Calculated properties

an O vacancy near the interface of HfO2/SiO2 on Si(001) (0.3 Å into the Si from interface 1, the upper (001) face of Si against SiO2, total charge 0, reaction: among the atoms of Si-Si + HCl, a step that breaks Si-Si, Hf-Cl and O-H and forms Si-H, Si-Cl and Si-H) was studied in HSE06 (remark: one path at one site in one model; an end point may not be fully relaxed; the path dips below its end; not checked against measurements), where its energy of the final state with respect to the neutral site plus free HCl equals 0.29 eV.